KSr2Ta4Ru8Sn4 in P4/mmm; r²SCAN+rVV10; calculated band-gap energy 0.00 eV
Li2ZnGeS4 in Pmn2_1; HSE06; net magnetic moment μ 0.00 μ_B/atom
SrC2 in P3_121; r2SCAN; formation energy from the elements -0.14 eV per atom [experiment: SrC2 (I4/mmm): formation enthalpy = -18 kcal/mol (298 K)]
silver subfluoride (Ag2F); r2SCAN; density ρ 8.76 g/cm3; decomposition energy ΔE_d (compound minus competing phases) -35 meV per atom; cohesive energy of the solid 3.04 eV per atom; D(E_F) 0.11 per eV per atom [experiment: density = 8.57 g/cm³]
Ti14V8SiCH3Se42 in R3; r²SCAN+rVV10 (remark: the magnetic order is undecided); largest atomic magnetic moment 2.07 μB; spontaneous magnetization 0.05 T; spin polarization ratio at the Fermi energy (absolute value) 26 %; ferromagnetic stabilization energy relative to the lowest competing magnetic order -8 meV per magnetic atom
Ag15CuTaP15N32 in I-4; r²SCANh; calculated band-gap energy 2.26 eV
Sc6Ta3C8Br in P-3m1; r2SCAN; bulk modulus K 179 GPa
Th2Fe2I in P6_3/mmc; r2SCAN; bulk modulus K 58 GPa